Computed values

Q: What does revPBE give for Pd (Fm-3m, #225)?
A: The N(E) within ~0.2 eV of EF is 2.118 states/eV per atom and the mean Fermi speed is 2.927 10⁵ m/s.

Q: What does GGA-PBE give for ordered Ga0.75Al0.25As0.25Sb0.75 (P3m1, #156)?
A: The lattice constant a is 4.307 Å, the unit-cell edge length c is 14.20 Å, the density ρ is 4.923 g cm⁻³, the average nearest-neighbour interatomic distance is 2.615 Å, the shortest Sb–neighbor distance in the first coordination shell is 2.660 Å and the distance from Sb to its farthest first-shell neighbor is 2.705 Å.

Q: What does HSE06@PBE give for cassiterite (SnO2)?
A: The calculated min. direct gap is 3.005 eV.
Measurements on SnO2 (P42/mnm) find a band gap of 3.6 eV (tetragonal).

Task: estimate the GGA-PBEsol result for a free-standing 2D crystal of IrAsI (remark: doubtful).
Answer: workfunction 4.22 eV

Task: estimate the GGA-PBEsol result for ordered Al0.625In0.375P0.25As0.25Sb0.5 (Cm, #8) (under biaxial strain of -0.8% in the (010) plane).
Answer: atomic volume 26.7 Å^3/atom

Q: What does RPBE give for Cu10ScSr (P6/mmm, #191) (ε_[0001] = +3%, uniaxial)?
A: The atomic volume is 16.0 Å^3/atom.

Q: What does PBE0 give for Cs3YBr6 (Fm-3m) (at 1.5 GPa)?
A: The calculated min. direct gap is 6.133 eV.

Q: What does GGA-PBE give for Mn3Zn2Tl (P4/mmm)?
A: The magnetization M is 1.72 μB/atom.